First-principles data

compound & space group & method & calculated band gap [eV] \\
\hline
trigonal PbGeTe$_3$ & #162 & HSE06 & 0.00 \\